The reaction H2O(g) + H* → OH* + H2(g) (exchange with a surface group; the molecule's H atom bonds to the surface group's H atom, and the rest of the molecule stays on the surface) at a surface Al atom on H-terminated AlN(0001) (three out of four top-layer atoms carry H, 1.00 nm² simulation cell) was studied in r2SCAN+rVV10 (remark: the saddle covers only a later part of the step; the saddle may be that of another motion), where its zero-point correction to the activation barrier (from the adsorbed state) equals -0.12 eV and its zero-point correction to the transition-state energy (relative to the separated reactants) equals -0.01 eV.
One impact of a neutral 25 eV Ar atom on pristine TiN(100) (impinging along the normal, 0.1 Å off the middle of the widest gap between top atoms, lateral distances 1.40 Å and 1.58 Å to two N atoms at the top, 0 K slab) was studied in r2SCAN molecular dynamics (remark: not checked against measurements; one trajectory, not a mean), where its number of the slab's bonds left broken equals 0.00.
Within HSE06 + one-dimensional multiphonon theory, a Mo dopant on an Al site (MoAl) in alpha-Al2O3 (R-3c) (spin magnetic moments of 2 and 3 μB in charge states +1 and 0, respectively) (remark: other routes probably dominate; such values missed their lab check badly, and real capture can be far faster) is found to have a direct multiphonon capture cross-section at 300 K (hole capture at charge 0) of 5.5e-23 cm², a direct multiphonon capture cross-section at 150 K (hole capture at charge 0) of 4.9e-23 cm², a direct multiphonon capture cross-section at 450 K (hole capture at charge 0) of 1.3e-22 cm², a direct multiphonon capture coefficient at 300 K (hole capture at charge 0) of 4.4e-16 cm³/s and an activation energy of the capture cross-section near 300 K (hole capture at charge 0) of 0.03 eV.
Within r2SCAN+rVV10, the band of the scissor of NH2 bonded to Ga (2 modes per cell) at the reacting site after the step N-H* + HfCl4 → N-HfCl3* + HCl on saturated GaN(10-10) with one Ga–NH2 bond per topmost Ga and one N–H bond per topmost N (1.0 nm² supercell) (remark: the product may have lower forms) is found to have a harmonic wavenumber (intensity-weighted mean) of 1594 cm-1 and a harmonic wavenumber with D in place of H of 1169 cm-1.
An In dopant on a Mg site (InMg) in ordered Mg0.5Zn0.5Se (P-4m2) (alloy with ordered site occupancies) was studied in DD-RSH-CAM (remark: a lower state may be missing; this method missed its lab check), where its transition level above valence band (+1/-1) equals 3.45 eV and its transition level below conduction band (+1/-1) equals 0.30 eV.
The reaction O-CrO2Cl* + H2O → O-CrO2(OH)* + HCl (co-reactant's ligand exchange; following O-H* + CrO2Cl2 → O-CrO2Cl* + HCl; the grafted Cr is bonded to one O of the surface) on α-cristobalite SiO2(101) terminated by 4.9 non-geminal single silanol groups per nm² (surface cell area 1.63 nm²) was studied in transition-state theory on HSE06-D3(BJ)//r2SCAN+rVV10 (remark: r2SCAN+rVV10 missed its lab check on barriers; the products lie above the transition state), where its log10 of the rate of crossing the barrier in s⁻¹ (from the gas at 1 Torr, per free site, 100 °C) equals -1.1, its log10 of the rate of crossing the barrier in s⁻¹ (from the gas at 1 Torr, per free site, 200 °C) equals -0.3, its log10 of the rate of crossing the barrier in s⁻¹ (from the gas at 1 Torr, per free site, 300 °C) equals 0.3, its log10 of the rate of crossing the barrier in s⁻¹ (from the gas at 1 Torr, per free site, 400 °C) equals 0.7, its log10 of the rate constant of crossing the barrier in s⁻¹ (from the adsorbed state, 100 °C) equals 1.7 and its log10 of the rate constant of crossing the barrier in s⁻¹ (from the adsorbed state, 200 °C) equals 4.2.
Within r2SCAN on r2SCAN+rVV10 geometries, γ-InSe (R3m) with 3.12 % of the In atoms substituted by Zn, i.e. 5.3×10²⁰ Zn per cm³ (bulk layered crystal, periodic neutral dopants, site beside 3 Se and 1 In (lower half of its layer, along z), undoped r2SCAN+rVV10 lattice, site symmetry 3m, no SOC) (remark: the same calculation in HSE06 missed its lab check; another form is close in energy, and other methods may prefer it) is found to have an optical effective mass along c (undoped host with as many holes in rigid bands) of 0.249 m_e and an optical effective mass perpendicular to c (undoped host with as many holes in rigid bands) of 1.37 m_e.
The reaction Sn* + 4 F* + 3 Htfac(g) → Sn vacancy + SnF(tfac)3(g) + 3 HF(g) (tfac = trifluoroacetylacetonate) at a top Sn atom (originally bonded to 5 O and 1 F) on fluorinated rutile SnO2(110) (9.3 F/nm²) (surface unit cell of 1.29 nm²) was studied in HSE06-D3(BJ)//r2SCAN+rVV10 (remark: r2SCAN+rVV10 missed its lab check on which materials etch; sensitive to the slab's thickness), where its overall reaction energy per atom removed equals 5.47 eV.